Computed values

(001)-oriented KNaRu2O6 surface (P4/mmm, No. 123) / r²SCAN (remark: may be polar) / surface energy γ: 0.91 J m-2
(100)-oriented AuAs3 surface (I-42d, No. 122) / r²SCAN+rVV10 / surface energy γ: 0.48 J m-2